Computed values

When CaMgS2 (space group R-3m) (anion: S) is calculated with r²SCAN+rVV10, the ΔE_hydrolysis (to H2S) is -0.44 eV per H₂O.
We ran r2SCAN meta-GGA on BaCsAsS4 (space group Pnma, orthorhombic) (anion: S) and found that its ΔE_hydrolysis (to H2S) is 0.27 eV per H₂O.